Computed values

crystal & symmetry & case & method & result \\
\hline
NiPdIn$_{2}$ & P4/mmm, No. 123 & at the lattice parameters of Mg$_{2}$PdNi & PBEsol & lowest zone-center optical phonon frequency (negative if imaginary) 94.78 1/cm \\
Cd$_{2}$Mg$_{2}$CsP$_{3}$ & R-3m, No. 166 & - & PBEsol & elastic stiffness coefficient c$_{13}$ 17.03 GPa; elastic stiffness coefficient c$_{33}$ 72.12 GPa; elastic stiffness coefficient c$_{44}$ 23.74 GPa; Poisson's ratio (Voigt–Reuss–Hill average) 0.238; polycrystalline longitudinal sound velocity 4.408 km/s; aggregate shear-wave velocity V$_{S}$ 2.585 km/s \\